Within HISS, monoclinic Pd3Pt3Cu4 [P2/c] (2 + 2 superlattice) is found to have a density of states within about 0.4 eV of the Fermi energy of 0.498 states/eV per atom.

Within OFR2, monoclinic W4BC [P2/c] (1 + 1 superlattice) (remark: doubtful: it includes the strain energy of another functional's geometry) is found to have an enthalpy of formation of -0.08 eV atom⁻¹.

Within GGA-PBEsol, orthorhombic CuInSeS [Pmm2] (1 + 1 superlattice) is found to have an arithmetic mean of the Voigt and Reuss shear moduli of 24.23 GPa, a polycrystalline Young's modulus (Hill) of 65.13 GPa, a highest zone-center phonon frequency of the computed cell of 281.3 cm-1, a Voigt-Reuss-Hill Poisson ratio ν_VRH of 0.344, a longitudinal wave velocity of the polycrystalline aggregate of 4.356 km/s and a transverse elastic wave velocity in the polycrystal of 2.123 km/s.

Ni3Cd [P63/mmc] was studied in r²SCAN, where its density of states within about 0.4 eV of the Fermi energy equals 0.916 states/eV per atom, its spin polarisation in the vicinity of the Fermi level equals -60.65 % and its highest spin moment of any atom equals 0.551 μ_B.

Within GGA-PBEsol, monoclinic CuPtCo2O4 [P2/m] (1 + 1 superlattice) is found to have a cell volume per atom of 9.9 Å³/atom.

tetragonal YbPdPtPb [P4/mmm] (1 + 1 superlattice) was studied in TASK, where its density of states within about 0.4 eV of the Fermi energy equals 0.332 states/eV per atom.

Mn2CoRhZn4 [P4/mmm] (1 + 1 superlattice) was studied in r²SCAN, where its net spin moment equals 1.19 μB per atom.

rhombohedral Y2CSe [R3m] was studied in GW (G0W0@PBE), where its calculated band gap equals 0.69 eV.

trigonal Hf6CN [P312] was studied in r2SCAN+rVV10, where its density of states within about 0.4 eV of the Fermi energy equals 0.598 states/eV per atom.

Within HSE, Mo3Cd [Pm-3n] (remark: doubtful: the average over energy may be far from the value at the Fermi level itself, and can even change the other way) is found to have a density of states within about 0.4 eV of the Fermi energy of 0.454 states/eV per atom.

Within r2SCAN+D4, delafossite silver indium oxide [R-3m] (remark: doubtful: it includes the strain energy of another functional's geometry) is found to have an enthalpy of formation of -1.30 eV atom⁻¹.

hexagonal CrMoP2 [P-6m2] (2 + 2 superlattice) was studied in HSE, where its calculated band gap equals 0.00 eV.